Simulation summary

* KY2Th6Al14Te2 [R-3m]: r2SCAN meta-GGA work function of the lowest termination of the easiest face 1.03 eV